DFT results

F-adsorbed RuAl(110) (θ = 23.9 F/nm², initially adsorbate-free surface), simulation cell with a 1.00 nm² cross-section parallel to the surface by r2SCAN+rVV10 (remark: a rebuilt layer, which a real surface needn't reach; r2SCAN+rVV10's magnetism here may be an artefact) => back bonds broken per computational cell 50
silanol-terminated alpha-cristobalite SiO2 (101) surface (4.9 single OH/nm²) after a HCl uptake of 0.6 molecules/nm², simulation cell with a 1.63 nm² cross-section parallel to the surface by r2SCAN+rVV10 => back bonds broken per computational cell 0.0
partially Br-substituted Si(110):H (one H per top Si atom, 7.2 H nm⁻² exchanged for Br), simulation cell with a 1.25 nm² cross-section parallel to the surface by r2SCAN+rVV10 (remark: a rebuilt layer, which a real surface needn't reach) => back bonds broken per computational cell 3
a rearranged form of amorphous InGaZnO4 with OH, after replacing 5.2 OH per nm² by Cl, 1.16 nm² cell by r2SCAN+rVV10 (remark: a rebuilt layer, which a real surface needn't reach; one patch of a glass that a learned potential made) => back bonds broken per computational cell 4
initially bare α-Al2O3(0001), after replacing 5.1 O per nm² by 2 Cl each, 1.37 nm² cell by r2SCAN+rVV10 (remark: a rebuilt layer, which a real surface needn't reach) => back bonds broken per computational cell 4
F-adsorbed AlN(10-10) (θ = 19.4 F/nm², initially adsorbate-free surface), simulation cell with a 0.93 nm² cross-section parallel to the surface by r2SCAN+rVV10 (remark: a rebuilt layer, which a real surface needn't reach) => back bonds broken per computational cell 21
hydroxylated β-Ga2O3(010) (5.8 terminal and 5.8 bridging OH/nm²) after adsorption of 0.7 HF/nm², simulation cell with a 1.37 nm² cross-section parallel to the surface by r2SCAN+rVV10 => back bonds broken per computational cell 0.0
clean Al(111) surface after uptake of 10.9 N atoms/nm², simulation cell with a 0.83 nm² cross-section parallel to the surface by r2SCAN+rVV10 (remark: a rebuilt layer, which a real surface needn't reach) => back bonds broken per computational cell 9
initially bare amorphous HfO2, after replacing 7.5 O per nm² by S, 1.20 nm² cell by r2SCAN+rVV10 (remark: a rebuilt layer, which a real surface needn't reach; one patch of a glass that a learned potential made; the slab may be too thin) => back bonds broken per computational cell 3
initially bare Ni(111), after adsorbing 19.2 S per nm², 0.62 nm² cell by r2SCAN+rVV10 (remark: a rebuilt layer, which a real surface needn't reach; its electronic state is in doubt) => back bonds broken per computational cell 46
molybdenum (110) surface with a half-monolayer (2×1) oxygen overlayer in threefold hollow sites, after adsorption of 14.3 fluorine atoms per square nanometer, simulation cell with a 1.12 nm² cross-section parallel to the surface by r2SCAN+rVV10 (remark: a rebuilt layer, which a real surface needn't reach) => back bonds broken per computational cell 24
initially bare Pt(111), after adsorbing 1.2 Cl per nm², 0.80 nm² cell by r2SCAN+rVV10 (remark: r2SCAN+rVV10's magnetism here may be an artefact) => back bonds broken per computational cell 0.0